[r2SCAN on r2SCAN+rVV10 geometries] adsorbate-free cubic-phase TaN(100) with structural distortion, surface Ta atom (bonded to 5 N, and to N of the adsorbate; 0.5 Å below the adsorbate-free surface's top heavy atom; one of 3 alike) beside intact adsorbed Hf(NEtMe)4, at a coverage of 0.65/nm² (remark: the thin slab distorts; the surface is metastable, as it has a lower form): Bader charge of Ta (ground state) = 1.85 e, Bader charge of Ta (with the core hole, counting its charge) = 1.34 e, range of the initial-state Ta 4f7/2 shifts over the like atoms (highest less lowest) = 0.25 eV
[r2SCAN+rVV10] clean GaN(000-1)-(2×2) with Ga adatoms, neutral Sn atom on Ga's site, slab model with a 1.05 nm² lateral cell (remark: this method missed its lab check; the polar slab has an unscreened field; the reference has a trapped carrier, so it depends on that one's depth): segregation energy from the sixth atomic layer to an adatom's place (negative if favourable) = -1.33 eV, segregation energy from the sixth atomic layer to the second atomic layer (negative if favourable) = -0.70 eV, segregation energy from the sixth atomic layer to the fourth atomic layer (negative if favourable) = -0.20 eV
[rev-vdW-DF2] CF3C(O)2CHC(CF3)O adsorbed on the Ir(100) surface (remark: this method missed its lab check): formation energy (against H2O(g), CH4(g), HF(g) and H2(g)) = 8.73 eV
[rev-vdW-DF2] clean (-111) facet of m-HfO2, band of the Mo-O stretch of O bonded to Mo (one mode per cell) at the reacting site after the step MoF6 → MoF5* + F*, computational cell 1.3 nm² in area (remark: such values missed their lab check in r2SCAN+rVV10; other bonds also changed, which the equation doesn't show; the product may have lower forms): harmonic wavenumber = 1026 cm-1
[HSE06 ΔSCF on r2SCAN+rVV10 geometries] fluorine-passivated anatase TiO2(101), 5.2 terminal + 5.2 bridging F per nm², C atom (bonded to H and 2 C; one of 3 alike) of intact adsorbed pyridine, at a coverage of 0.86/nm² (remark: not checked against measurements): core-level C 1s binding-energy shift (relative to C bonded to H and 2 C in gaseous pyridine, a mean over 3 such atoms) = 0.78 eV
[DFT-r2SCAN] K_Ru in a-Ru46W28N26, averaged over sites (remark: not checked against measurements; a learned potential made the glass; only 2 sites gave a value): substitution energy (against bulk K and bulk Ru) = 3.34 eV
[TASK] O_N centre near the interface of Al2O3-capped GaN(0001), Al2O3/GaN interface 1, gallium-polar (0001) orientation of the GaN, 0.9 Å into the GaN (remark: one site in one model; a metastable level in HSE06; the same calculation in HSE06 missed its lab check): transition level above valence band of GaN (0/-1) = 2.25 eV
[DFT-HSE06] α-aluminum(III) oxide, gallium dopant on an aluminum site neighboring a silicon dopant on an aluminum site, charge 0, spin 1/2, about C3 symmetry, nucleus: Si with 6 O at 1.81 to 1.82 Å, part of the defect, 2.9 Å from the atom with the most spin (remark: this charge is never the stable one; the isotropic part lacks core polarization): principal ²⁹Si hyperfine value (smallest in size) = 2.41 MHz, principal ²⁹Si hyperfine value (middle in size) = 3.83 MHz, principal ²⁹Si hyperfine value (largest in size) = 3.83 MHz
[r2SCAN on r2SCAN+rVV10 geometries] α-cristobalite SiO2(101) with 2.4 OSiMe3 and 2.4 OH per nm², N atom (in a molecule with no bond to the surface; bonded to 2 C and Zr; one of 3 alike) of intact adsorbed ZrCp(NMe2)3, coverage 0.61 per nm² (remark: one of several forms of this termination): Bader charge of N (ground state) = -1.29 e, Bader charge of N (with the core hole, counting its charge) = -1.21 e, adsorbate's gain of Bader electrons with the core hole (which overstates the charge transfer) = 0.05, range of the initial-state N 1s shifts over the like atoms (highest less lowest) = 0.21 eV
[r2SCAN+rVV10//rev-vdW-DF2] reaction H2* + F* → HF* + H* on Ru/Si-terminated CsCl-type RuSi(110) precovered with 15.4 F per nm², slab area 0.97 × 10⁻¹⁴ cm² per cell (remark: the same calculation in rev-vdW-DF2 missed its lab check on clean surfaces' barriers; the layer has a lower arrangement that the search missed; the surface itself rearranges; the layer rearranges into a lower form than its reference; the search may have missed a lower arrangement of the layer; may include a further rebuilding of the surface; the layer is metastable): energy of the transition state less that on the clean surface, both relative to the gas = 0.95 eV
[PBEsol on rescaled r2SCAN geometries] trinickel silicide (Ni3Si) [No. 221], S bound to the Si vacancy, S coordinated by 12 Ni (remark: not checked against measurements; the small cell strains the interstitial, raising its energy): binding energy of interstitial S to the vacancy (positive if they attract, without zero-point energy) = 5.65 eV, binding energy of interstitial S to the vacancy (positive if they attract, with zero-point energy from r2SCAN) = 5.69 eV
[DFT-r2SCAN] non-crystalline In–Ga–Zn oxide with [In]:[Ga]:[Zn] = 1:4:1, O atom (bonded to 1 In and 2 Ga at 1.84 to 2.17 Å), quenched, defect-free, sample ID 5 (remark: such values missed their lab check; a learned potential made the glass): quadrupole coupling C_Q of ¹⁷O = 6.22 MHz, field-gradient asymmetry η = 0.21
[HSE06 ΔSCF] overlayer of Al2O3 on (001)-oriented InP terminated by indium atoms, In atom (bonded to 2 O at 2.09 to 2.25 Å and 2 P at 2.52 to 2.60 Å; 0.0 Å from the defect's centre; 0.6 Å into the InP from the interface) at an In dangling bond (backed by two P and one O) (charge +1; 0.6 Å into the InP from the interface) in a stack (remark: atoms' shifts narrowly missed their lab check; one small model of the interface; the defect has rebonded away from its first site): core-level In 3d binding-energy shift (relative to the same atom without the defect) = 1.01 eV
[DFT-HSE06] Si on C's site near the interface of SiO2 on the polar faces of 4H-SiC (model 3), 3.0 Å into the 4H-SiC from interface 2, the C face, (000-1), of 4H-SiC against SiO2, at a site bonded to 4 Si (remark: one site in one model): net spin moment (charge state -1) = 1 μB, length of the Si atom's shortest bond, to Si (charge state -1) = 2.154 Å, intrinsic atomic orbital (IAO) charge of the Si atom (charge state -1) = -0.21 e, largest Hirshfeld spin of one atom, on C (charge state -1) = 0.48 μB
[HSE06 ΔSCF on r2SCAN+rVV10 geometries] bare GaN(10-10), F atom (bonded to Mo; F-Mo 1.82 Å; one of 2 alike) of intact adsorbed MoF6, coverage 1.01 per nm² (remark: not checked against measurements; less sure, as electrons probably drifted into a level that the hole pulls down): core-level F 1s binding-energy shift (relative to F bonded to Mo in gaseous MoF6) = -3.17 eV
[harmonic transition-state theory on r2SCAN+rVV10//rev-vdW-DF2] the reaction HCHO* → HCO* + H* on Al/Cu-terminated θ-CuAl2(101) (remark: the same calculation in rev-vdW-DF2 missed its lab check on barriers): log10 of the forward rate constant in s⁻¹ (200 °C) = 2.5, log10 of the forward rate constant in s⁻¹ (300 °C) = 4.4, log10 of the forward rate constant in s⁻¹ (400 °C) = 5.7, log10 of the reaction probability per collision from the gas (300 °C) = 0.0